Calculations on tetragonal ordered Hf0.25Zr0.25Ti0.5PdCuAl (I-42m, tetragonal) with PBEsol yield a density of states within about 0.4 eV of the Fermi energy of 0.449 states/eV per atom.
With revPBE0, we obtain for Mg2ZnAs2 (Ibam) (remark: doubtful) a computed lowest direct band-gap energy E_dir of 0.994 eV.
With r2SCAN+rVV10, we obtain for monoclinic NaLiCoS2 (Cm, monoclinic) a net magnetic moment μ of 0.0 μ_B/atom.
Calculations on TaRh2Al (P4/mmm) (-1% uniaxial strain along [110]) with PET-MAD-S 1.6 (machine-learned potential) yield a volume per atom of 14 Å^3/atom.